Simulation summary

| Crystal | Space group | System | observed | Method | Remark | Conduction band minimum below the vacuum level [eV] |
|---|---|---|---|---|---|---|
| wurtzite cadmium telluride(10-10) | P6_3mc | 12.1 Å slab | CdTe (zinc blende, F-43m): electron affinity 4.3 eV | PW91 | - | 3.98 |
| GaS | R-3m | sheet, 2 layers | - | DFT-LDA | - | 4.25 |
| MgCdSSe(11-20) | R3m | 4.2 Å slab | - | HSE | - | 3.26 |
| aluminum arsenide | - | (110)-oriented film, about 14 Å thick, with antimony in place of the outermost arsenic | - | r2SCAN+D3(BJ) | - | 4.43 |
| HfSnS4 | - | sheet | - | GGA-PBEsol | - | 6.26 |
| chalcopyrite beryllium silicon nitride(110) | I-42d | 7.2 Å slab | - | rSCAN | - | 3.58 |
| Sb2Te3 | R-3m | sheet, 1 layer | - | r²SCAN | - | 4.03 |
| MoSeTe | P6_3mc | two-dimensional (2D) nanosheet, 3 monolayers | - | r²SCAN | doubtful | 5.67 |
| rhombohedral Bi2Se3 | R-3m | sheet, 3 layers | - | r2SCAN+rVV10 | - | 5.11 |
| wurtzite zinc selenide(10-10) | P6_3mc | 6.9 Å slab | ZnSe (F-43m): electron affinity 4.09 eV (approximate value) | GGA-PBEsol | - | 3.82 |
| galena (PbS) | Fm-3m | (001) surface, 9.0 Å film | PbS (Fm-3m): electron affinity 4.6 eV (300 K) | GGA-PBE | - | 3.51 |
| WSeS | P-3m1 | sheet, 1 layer | - | PBE+D3(BJ) | doubtful | 3.22 |
| ZrO2 | P42/nmc | (100) surface, 5.4 Å film | ZrO2 (phase not stated): electron affinity 2.5 eV | WC | - | 2.24 |
| SnGeTe2(010) | Cm | 6.4 Å slab | - | GGA-PBEsol | - | 4.26 |
| chalcopyrite zinc tin antimonide(110) | - | 4.5 Å slab | - | HSE03 | - | 4.20 |
| WSeTe | P-3m1 | two-dimensional (2D) nanosheet, 2 monolayers | - | HSE06@PBE | - | 3.79 |